Simulation summary

Within GGA-PBEsol, a (1 1 0) slab of HgMgS₂ [No. 123] (16.3 Å thick film) is found to have a density of states within about 0.2 eV of the Fermi energy of 0.213 states/eV per atom.
A (0 0 1) slab of LaNaO₂ [No. 141] (8.5 Å thick film) was studied in MACE-MPA-0 (machine-learned potential), where its γ_surf equals 0.5 J/m².
The (110) surface of full-Heusler NbFe2Al [Fm-3m] (10.5 Å film) was studied in GGA-PBE (remark: doubtful), where its γ_surf equals 2.6 J/m².
A neutral Ta-on-Co antisite in TaNbCo4 [F-43m] (24-atom cell, from the pure elements) was studied in GGA-PBEsol, where its formation energy equals 0.8 eV.
A neutral O monovacancy (next to 1 Ti) in tetragonal TiPbO₃ (30-site supercell, all Δμ = 0 relative to the elemental phases) was studied in GGA-PBEsol, where its formation energy equals 5.0 eV.
Within PBE+D3(BJ), a 2D sheet of YLaC₂I₂ [No. 8] (2L) is found to have a cleaving energy of 0.3 J/m².
Within HSE, a (110)-oriented film of HgSe (with a thickness of about 9 Å) is found to have an ionization energy of 5.8 eV.
A (10-10) slab of CdPbS₂ [No. 166] (4.6 Å thick film) was studied in PET-MAD-S 1.6 (machine-learned potential), where its γ_surf equals 0.4 J/m².
Within SevenNet-l3i5 (machine-learned potential), SnSi4Ge11 [Pm] is found to have a volume of 24 Å^3/atom.
A (001)-oriented film of LaC₂ (with a thickness of about 13 Å) was studied in GGA-PBEsol, where its workfunction equals 4.1 eV.
Within rev-vdW-DF2, a 2D sheet of CdI2-type FeCl₂ (2L) is found to have a cleaving energy of 0.2 J/m².
A (0001)-oriented film of In₄Li₅ (~9 Å thick ({111} of the parent cubic lattice)) was studied in LDA (remark: doubtful), where its workfunction equals 3.0 eV.
Within LDA, a neutral Sn self-interstitial in SnNaP [No. 186] (simulation box of 24 atoms) is found to have a max. displacement of host atoms of 1.438 Å.
Within GGA-PBEsol, a (10-10) slab of CuAuSb₂ [No. 164] (3.7 Å thick film) is found to have a workfunction of 4.0 eV.
A (0 0 1) slab of argutite (GeO₂) (5.8 Å thick film) was studied in LDA, where its CBM depth below vacuum equals 5.9 eV.
Within GGA-PBE, Ni₃CoSi₈ [No. 221] (remark: doubtful) is found to have a density of states within about 0.4 eV of the Fermi energy of 0.184 states/eV per atom and a ΔE_mix vs. Fm-3m NiSi₂ and Fm-3m CoSi₂ of -31.08 meV atom⁻¹.
Within LDA, a sheet of tolbachite (CuCl2) [C2/m] (2 layers) is found to have a maximum local spin moment of 0.000 μ_B.
A 2D sheet of beta-GaSe [No. 194] (layer number N = 1) was studied in r²SCAN+D3(BJ), where its CBM depth below vacuum equals 3.5 eV. In the lab, GaSe (phase not stated) shows an electron affinity of 3.35 eV.
Within GGA-PBEsol, TiGe₃O₈ [No. 156] is found to have a direction-averaged optical dielectric constant of 2.520.
Mo₃W₂Al [No. 6] was studied in EAM (force field), where its aggregate shear-wave velocity VS equals 2.889 km s⁻¹ and its elastic Debye temperature θD equals 379.8 K.
A 2D sheet of Ga₂SeS [No. 164] (3L) was studied in PET-OMat-S+D3(BJ) (machine-learned potential), where its cleaving energy equals 0.3 J/m².
A neutral O monovacancy (site 1 of 4) in Te₆O₁₁Br₂ [No. 63] (simulation box of 38 atoms) was studied in HSE06@PBE, where its calculated largest energy gap near the Fermi level equals 2.616 eV and its calculated gap between the highest occupied and lowest unoccupied levels equals 2.616 eV.
A (0 0 1) slab of W₂Ta [No. 69] (20.2 Å thick film) was studied in GGA-PBEsol, where its density of states within about 0.2 eV of the Fermi energy equals 0.547 states/eV per atom.
Within SevenNet-0 (machine-learned potential), Pb substituting for Al (site 2 of 3) in Ga2Al3P4As [Cm] (1 in 9) is found to have a ΔE_sub of 2.2 eV.